r²SCAN+U run on FeGeF6 (P-1) finished: EFG Vzz (Fe) = 20.5 ×10²¹ V/m², electric field gradient asymmetry η at the iron nucleus = 0.08, EFG Vzz (Ge) = 1.78 ×10²¹ V/m², electric field gradient asymmetry η at the germanium nucleus = 0.58, magnitude of CQ(Ge) = 8.43 MHz, highest pure quadrupole resonance frequency of germanium = 1.37 MHz
r2SCAN meta-GGA run on CuEuS2SeY (Cmcm) finished: EFG Vzz (S) = 4.09 ×10²¹ V/m², electric field gradient asymmetry η at the sulfur nucleus = 0.14, magnitude of CQ(S) = 6.87 MHz, highest pure quadrupole resonance frequency of sulfur = 3.45 MHz